Calculated properties

According to strained cells' stresses (r2SCAN+rVV10), ordered CdTe0.25Se0.75 (#25) has a longitudinal elastic modulus (AMSET input) of 70 GPa. According to strained cells' stresses (r2SCAN+rVV10), LaF3 (P63/mmc) has a longitudinal elastic modulus (AMSET input) of 178 GPa. At the strained cells' stresses (r2SCAN+rVV10) level, Sc2SeS2 (Fddd) (temperature: 600, bands: hse06, carriers: electrons, doping: 19) shows a longitudinal elastic modulus (AMSET input) of 116 GPa. According to strained cells' stresses (r2SCAN), LiCaN (#62) has a longitudinal elastic modulus (AMSET input) of 133 GPa. According to strained cells' stresses (r2SCAN), ordered Ge0.125Si0.875 (#215) has a longitudinal elastic modulus (AMSET input) of 184 GPa. At the strained cells' stresses (r2SCAN) level, Ba2InSbO6 (Fm-3m) shows a longitudinal elastic modulus (AMSET input) of 270 GPa. According to strained cells' stresses (r2SCAN+rVV10), zinc-blende BePo has a longitudinal elastic modulus (AMSET input) of 99 GPa. According to strained cells' stresses (r2SCAN+rVV10), NaSrAs (#189) has a longitudinal elastic modulus (AMSET input) of 79 GPa. At the strained cells' stresses (r2SCAN+rVV10) level, Rb2Sn2O3 (#166) shows a longitudinal elastic modulus (AMSET input) of 65 GPa. According to strained cells' stresses (r2SCAN), cubic BAs (#216) has a longitudinal elastic modulus (AMSET input) of 324 GPa. According to strained cells' stresses (r2SCAN+rVV10), CuMg2InS4 (#121) has a longitudinal elastic modulus (AMSET input) of 98 GPa. At the strained cells' stresses (r2SCAN+rVV10) level, hexagonal antiperovskite Ba3BiN shows a longitudinal elastic modulus (AMSET input) of 51 GPa. At the strained cells' stresses (r2SCAN) level, CuGa3P2Se2 (P-4m2) shows a longitudinal elastic modulus (AMSET input) of 137 GPa. According to strained cells' stresses (r2SCAN), galena (PbS) (Fm-3m) has a longitudinal elastic modulus (AMSET input) of 101 GPa. At the strained cells' stresses (r2SCAN+rVV10) level, CsAgTe3 (C2/c) shows a longitudinal elastic modulus (AMSET input) of 27 GPa. At the strained cells' stresses (r2SCAN+rVV10) level, Bi2CdO2Se2 (#137) shows a longitudinal elastic modulus (AMSET input) of 117 GPa.